Calculated properties

Task: estimate the LDA result for Ba4N2FI (R-3m) (on the lattice of Ba4N2FBr).
Answer: calculated smallest direct gap 0.817 eV

Q: What does LDA give for TiRhAs (F-43m)?
A: The elastic constant C44 is 77.63 GPa, the Poisson's ratio (Hill average) is 0.351, the longitudinal speed of sound in a polycrystal is 5.852 km/s, the transverse speed of sound in a polycrystal is 2.805 km/s and the elastic Debye temperature is 371.4 K.

Q: What does PET-MAD-S 1.6 (machine-learned potential) give for Sr6SeTe3S2 (C2, No. 5)?
A: The lowest optical phonon at the zone centre (negative if imaginary) is 63.46 cm⁻¹.

Q: What does PBEsol give for BeMgSn2As4 (I-4, No. 82)?
A: The calculated band gap is 0.5 eV.

Q: What does HSE06 give for tetragonal WO3 (P4/ncc) (-2% biaxial strain in the (001) plane)?
A: The highest zone-centre vibration of the computed cell is 1112 cm⁻¹, the energy relative to the unstrained cell is 4.991 meV/atom and the mean in-plane stress, positive in tension is -3.273 GPa.

Task: estimate the MACE-MPA-0 (machine-learned potential) result for ScAsTe (P4/nmm, No. 129).
Answer: volume 22 Å³ per atom

Task: estimate the PBEsol result for TiS (titanium monosulphide) (P6_3/mmc, No. 194) ((10-10) in-plane biaxial strain of -1.6%) (remark: without LO-TO splitting).
Answer: highest zone-center phonon 378 cm⁻¹

Task: estimate the HSE06 result for LaPdCuGa (R3m, No. 160).
Answer: calculated band gap 0.0 eV

Task: estimate the r2SCAN-L result for TiAuGa (F-43m, No. 216).
Answer: formation energy -0.4 eV per atom

Task: estimate the HSE06 result for MgCd2HgTe4 (P-42m) (at 3 GPa).
Answer: change in volume -6.391 %

Q: What does HSE12s give for LiTaPtHg (F-43m)?
A: The Poisson's ratio (Hill average) is 0.340, the longitudinal speed of sound in a polycrystal is 4.090 km/s, the transverse speed of sound in a polycrystal is 2.014 km/s and the elastic Debye temperature is 268.8 K.

Task: estimate the TM result for BeOsSi (I4mm, No. 107).
Answer: volume 11 Å³ per atom

Q: What does LAK give for La2AuCuGe2 (P-6m2, No. 187)?
A: The formation energy is -0.8 eV per atom.

Q: What does r2SCAN give for CsRbMg2Cl6 (Fm-3m, No. 225)?
A: The electron effective mass is 0.38 electron masses.

Task: estimate the r2SCAN+rVV10 result for beta-beryllium monoxide ((110) in-plane biaxial strain of +2%).
Answer: energy relative to the unstrained cell 7.716 meV/atom and mean in-plane stress, positive in tension 9.371 GPa

Task: estimate the SevenNet-l3i5 (machine-learned potential) result for Cd3Zn4O7 (R3m, No. 160).
Answer: bulk modulus 113 GPa